unsupported 8-cation-layer (001) slab cleaved from ferroelectric o-Hf₀.₅Zr₀.₅O₂ (Pca21), polar c axis, alternating Hf and Zr planes, 2 O per 26 Å² cell on each surface replaced by 2 F apiece, surfaces labeled by the as-cut polarization / r2SCAN+rVV10 (remark: not checked against measurements; the film left that phase as it relaxed, and what it became depends on the search) / spacing between cation layers 7 and 8 (counted from the polarization's positive face) 2.820 Å
unsupported 8-cation-layer (101) slab cleaved from ferroelectric o-ZrO₂ (Pca21), c as the polar axis, biaxial strain of -3%, OH⁻/H⁺ adsorbed on the positive/negative polar surfaces, 1 each per 35 Å² / r2SCAN+rVV10 (remark: not checked against measurements) / spacing between cation layers 7 and 8 (counted from the polarization's positive face) 1.721 Å
unsupported 8-cation-layer (101) slab cleaved from ferroelectric o-HfO₂ (Pca21), polar axis ∥ c, 1×2 cell (73 Å²), OH⁻ adsorption on the (+) face and H⁺ adsorption on the (−) face, 1 each per cell / r2SCAN+rVV10 (remark: not checked against measurements) / spacing between cation layers 7 and 8 (counted from the polarization's positive face) 1.608 Å